DFT results

At the r2SCAN+D3(BJ) level, Mo2VSe5Te in Cm, monoclinic shows a volume of 21 A^3/atom.
At the PET-MAD-S 1.6+D3(BJ) (machine-learned potential) level, BaBiS2F in P4/nmm, tetragonal shows a volume of 24 A^3/atom.
At the r²SCAN level, MgZn3C4N8 in R-3m, rhombohedral shows a volume of 11 A^3/atom.
According to r²SCAN, SrLaAgIn in F-43m, cubic has a volume of 30 A^3/atom.